Calculated properties

[HSE06 hybrid DFT] O vacancy in the vicinity of the a-InGaZnO₄/a-HfO₂ interface, mixed Ga/In/Zn coordination (1/1/1), 6.5 Å inside a-InGaZnO₄ from interface 2 (remark: one site in one model): net spin moment (charge state +2) = 0.00 μB, shortest distance across the vacancy, Zn-In (charge state +2) = 4.14 Å
[HSE06 hybrid DFT] freestanding 1T-HfSe₂ monolayer with one Se adatom (remark: such sites, shapes and spins missed their lab check): net spin moment (charge +2) = 0.0 μB, net spin moment (charge +1) = 1 μB, net spin moment (charge 0) = 0.0 μB, net spin moment (charge -1) = 1 μB, net spin moment (charge -2) = 0.0 μB
[HSE06 hybrid DFT] an O vacancy near the interface of Hf0.5Zr0.5O2/SiO2 on Si(001), 0.1 Å into the amorphous Hf0.5Zr0.5O2 from interface 3, the second interface of SiO2 with Hf0.5Zr0.5O2, at a site bonded to 1 Si + 1 Zr (remark: one site in one model): net spin moment (charge state 0) = 0.00 μB, shortest distance across the vacancy, Si-Zr (charge state 0) = 3.26 Å
[HSE06 hybrid DFT] O vacancy next to 2 substitutional N on 2 neighboring O sites, near the interface of amorphous Al₂O₃ on amorphous InGaZnO₄, 0.4 angstroms inside the Al₂O₃ (amorphous) from interface 2 (remark: one site in one model): net spin moment (charge state +4) = 0.00 μB
[HSE06 hybrid DFT] an O vacancy with added H near the interface of amorphous HfO2 on amorphous InGaZn4O7, 1.8 Å into the amorphous InGaZn4O7 from interface 1 (remark: one site in one model; the passivant doesn't stay bonded at the defect): net spin moment (charge state +1) = 0.00 μB, length of the H atom's shortest bond, to O (charge state +1) = 1.014 Å, intrinsic atomic orbital (IAO) charge of the H atom (charge state +1) = 0.34 e
[HSE06-D3(BJ) on r2SCAN+rVV10 geometries] system of one Br atom and an unsupported 1H-WS₂ monolayer with one vacant S site in its upper face, where it lands from below: net spin moment = 1 μB, computed gap between the filled and empty levels at Γ (in a periodic sheet of 80 atoms) = 1.44 eV
[HSE06 hybrid DFT] free-standing h-BN monolayer with an Cl adatom (remark: such sites, shapes and spins missed their lab check): net spin moment (charge -1) = 0.0 μB, distance from the Cl atom to its nearest neighbour, B (charge -1) = 2.07 Å, Bader charge of the Cl atom (charge -1) = -0.76 e
[HSE06 hybrid DFT] Mo-site Nb in free-standing 2H-MoTe₂ single layer (remark: such sites, shapes and spins missed their lab check): net spin moment (charge +1) = 0.0 μB, distance from the Nb atom to its nearest neighbour, Te (charge +1) = 2.72 Å, Bader charge of the Nb atom (charge +1) = 1.19 e, net spin moment (charge 0) = 1 μB, distance from the Nb atom to its nearest neighbour, Te (charge 0) = 2.74 Å, Bader charge of the Nb atom (charge 0) = 1.20 e
[HSE06 hybrid DFT] C_Si near the interface of SiO₂ with the polar (0001) and (000-1) faces of 4H-SiC, depth 3.2 Å in 4H-SiC from interface 1, Si-face (0001) 4H-SiC/SiO₂, 4-fold C-coordinated site (remark: one site in one model): net spin moment (charge state 0) = 0.00 μB, length of the C atom's shortest bond, to C (charge state 0) = 1.656 Å, intrinsic atomic orbital (IAO) charge of the C atom (charge state 0) = 0.10 e
[HSE06 hybrid DFT] S-site Cu in free-standing 2H-MoS₂ single layer (remark: such sites, shapes and spins missed their lab check): net spin moment (charge -1) = 2 μB, distance from the Cu atom to its nearest neighbour, Mo (charge -1) = 2.62 Å, Bader charge of the Cu atom (charge -1) = 0.13 e
[HSE06 hybrid DFT] an N vacancy with added S near the interface of Si3N4 on Si(001), 0.1 Å into the Si from interface 1 (remark: one site in one model): net spin moment (charge state +1) = 0.00 μB, length of the S atom's shortest bond, to Si (charge state +1) = 2.208 Å, intrinsic atomic orbital (IAO) charge of the S atom (charge state +1) = -0.27 e
[HSE06 hybrid DFT] Si₄O₅N₂/Si(001) interface with a nearby nitrogen vacancy, distance to interface 2 = 3.7 Å, in a-Si₄O₅N₂, Si coordination number 3 (remark: one site in one model): net spin moment (charge state 0) = 1 μB, shortest distance across the vacancy, Si-Si (charge state 0) = 2.53 Å, largest Hirshfeld spin of one atom, on Si (charge state 0) = 0.32 μB
[HSE06 hybrid DFT] O vacancy in the vicinity of the a-In₃GaZn₂O₈/a-Al₂O₃ interface, interface 1, depth 2.6 Å into a-In₃GaZn₂O₈, CN(In) = 3, CN(Zn) = 1 (remark: one site in one model): net spin moment (charge state 0) = 0.00 μB, shortest distance across the vacancy, In-In (charge state 0) = 2.88 Å
[HSE06 hybrid DFT] V_O–N complex near the a-SiO₂/a-InGaZnO₄ interface, model 2, 1.8 angstroms inside the SiO₂ (amorphous) from interface 2 (remark: one site in one model): net spin moment (charge state 0) = 1 μB, length of the N atom's shortest bond, to Si (charge state 0) = 1.707 Å, intrinsic atomic orbital (IAO) charge of the N atom (charge state 0) = -0.78 e, largest Hirshfeld spin of one atom, on N (charge state 0) = 0.80 μB
[HSE06 hybrid DFT] Al_Ga-H complex near the a-HfO₂/a-InGa₃Zn₂O₈ interface, 1.1 angstroms inside the InGa₃Zn₂O₈ (amorphous) from interface 1 (remark: one site in one model): net spin moment (charge state -1) = 0.00 μB
[HSE06 hybrid DFT] O vacancy near the interface of a HfO₂ and SiO₂ bilayer on Si(001), HfO₂ outermost, 2.6 Å into the amorphous SiO2 from interface 3, the second interface of SiO2 with HfO2, at a site bonded to 1 Hf + 1 Si (remark: one site in one model): net spin moment (charge state 0) = 0.00 μB, shortest distance across the vacancy, Si-Hf (charge state 0) = 3.08 Å
[HSE06 hybrid DFT] vacant S site in free-standing monolayer 1T-PtS₂ (remark: the spin is unsure; such sites, shapes and spins missed their lab check): net spin moment (charge -2) = 2 μB
[HSE06+D3(BJ)] O vacancy near the interface of amorphous HfO₂ on monolayer WS₂, distance to interface 1 = 6.1 Å, in a-HfO₂, Hf coordination number 3 (remark: one site in one model): net spin moment (charge state +2) = 0.00 μB, shortest distance across the vacancy, Hf-Hf (charge state +2) = 3.63 Å
[HSE06 hybrid DFT] interstitial H near the interface of monoclinic HfO2(001) on amorphous SiO2, 1.6 Å into the amorphous SiO2 from interface 1, bonded to 1 O at charge +1, bonded to 1 Si at charge -1 (remark: one site in one model): net spin moment (charge state -1) = 0.00 μB, length of the H atom's shortest bond, to Si (charge state -1) = 1.44 Å, intrinsic atomic orbital (IAO) charge of the H atom (charge state -1) = -0.13 e
[HSE06 hybrid DFT] O adsorbed on free-standing single-layer GaSe (remark: the same atoms are lower as another defect; such sites, shapes and spins missed their lab check): net spin moment (charge 0) = 0.0 μB, distance from the O atom to its nearest neighbour, Se (charge 0) = 1.74 Å, height of the O atom above the sheet's outer atomic plane (charge 0) = 0.34 Å, Bader charge of the O atom (charge 0) = -1.15 e, net spin moment (charge -1) = 1 μB, distance from the O atom to its nearest neighbour, Se (charge -1) = 1.75 Å
[HSE06 hybrid DFT] oxygen interstitial close to the amorphous Al₂O₃/amorphous InGaZn₄O₇ interface, in a-Al₂O₃, 1.4 Å from interface 2, bonded to 2 Al + 1 In for q = +1 and 2 Al + 1 In for q = -2 (remark: one site in one model; the defect moves or rebonds away from this site; its depth differs with its charge): net spin moment (charge state -2) = 0.00 μB, length of the O atom's shortest bond, to Al (charge state -2) = 1.779 Å, intrinsic atomic orbital (IAO) charge of the O atom (charge state -2) = -0.89 e
[HSE06 hybrid DFT] oxygen vacancy (V_O) in the vicinity of the Al₂O₃/Al₀.₂₅Ga₀.₇₅N(0001) interface, 4.8 Å into amorphous Al₂O₃ from interface 1 (Ga face, (0001), of Al₀.₂₅Ga₀.₇₅N), site bonded to 3 Al (remark: one site in one model): net spin moment (charge state 0) = 0.00 μB, shortest distance across the vacancy, Al-Al (charge state 0) = 2.66 Å
[HSE06 hybrid DFT] Re_W defect in freestanding single-layer 2H-WSe₂ at +4% biaxial strain (remark: such sites, shapes and spins missed their lab check): net spin moment (charge -1) = 0.0 μB, distance from the Re atom to its nearest neighbour, Se (charge -1) = 2.52 Å, Bader charge of the Re atom (charge -1) = 0.73 e
[HSE06 hybrid DFT] single nitrogen vacancy near the interface of fully strained Al₀.₅Ga₀.₅N on (0001)-oriented GaN, GaN (0001) Ga-face against Al₀.₅Ga₀.₅N, interface 1, 1.0 Å into Al₀.₅Ga₀.₅N, site bonded to 1 Al + 3 Ga (remark: one site in one model): net spin moment (charge state -1) = 0.00 μB, shortest distance across the vacancy, Ga-Ga (charge state -1) = 2.68 Å
[HSE06 hybrid DFT] O_S substitutional impurity in unsupported 2D penta-PdS₂ (remark: such sites, shapes and spins missed their lab check): net spin moment (charge -1) = 1 μB, distance from the O atom to its nearest neighbour, S (charge -1) = 1.62 Å, Bader charge of the O atom (charge -1) = -1.14 e
[HSE06 hybrid DFT] W-site Y paired with a neighbouring S vacancy in free-standing ML 2H-WS₂ (remark: the spin is unsure; such sites, shapes and spins missed their lab check): net spin moment (charge 0) = 1 μB
[HSE06 hybrid DFT] F-decorated O vacancy close to the interface of HfO₂ on Si(001), 0.3 Å into the amorphous HfO2 from interface 1, the upper (001) face of Si against HfO2 (remark: one site in one model): net spin moment (charge state +1) = 0.00 μB, length of the F atom's shortest bond, to Si (charge state +1) = 1.665 Å, intrinsic atomic orbital (IAO) charge of the F atom (charge state +1) = -0.53 e
[HSE06 hybrid DFT] interstitial H near the interface of SiO2 on Si(111), 0.1 Å into the amorphous SiO2 from interface 2, bonded to 2 Si at charge +1, bonded to 1 Si at charge -1 (remark: one site in one model): net spin moment (charge state 0) = 1 μB, length of the H atom's shortest bond, to Si (charge state 0) = 1.497 Å, intrinsic atomic orbital (IAO) charge of the H atom (charge state 0) = -0.12 e, largest Hirshfeld spin of one atom, on Si (charge state 0) = 0.43 μB
[HSE06 hybrid DFT] an O vacancy near the interface of amorphous Hf0.5Zr0.5O2 on amorphous SiO2, 5.6 Å into the amorphous Hf0.5Zr0.5O2 from interface 1, at a site bonded to 3 Zr (remark: one site in one model): net spin moment (charge state +2) = 0.00 μB, shortest distance across the vacancy, Zr-Zr (charge state +2) = 3.18 Å
[HSE06 hybrid DFT] near-interface N dangling bond back-bonded to three Ga for Si₃N₄ on polar GaN faces, distance from interface 2 1.0 Å, within GaN, (0001̄) N-face in contact with Si₃N₄ (remark: one site in one model): net spin moment (charge state -1) = 0.00 μB, length of the N atom's shortest bond, to Ga (charge state -1) = 1.841 Å, intrinsic atomic orbital (IAO) charge of the N atom (charge state -1) = -0.93 e
[HSE06 hybrid DFT] O vacancy decorated with 2 H atoms near the amorphous HfO₂/amorphous In₂O₃ interface, 6.5 angstroms inside the In₂O₃ (amorphous) from interface 1 (remark: one site in one model; the passivant doesn't stay bonded at the defect): net spin moment (charge state +4) = 0.00 μB
[HSE06+D3(BJ)] O vacancy with added H near the interface of amorphous HfO2 on monolayer WSe2, 2.0 angstroms inside the HfO₂ (amorphous) from interface 1 (remark: one site in one model): net spin moment (charge state +1) = 0.00 μB, length of the H atom's shortest bond, to Hf (charge state +1) = 2.172 Å, intrinsic atomic orbital (IAO) charge of the H atom (charge state +1) = -0.37 e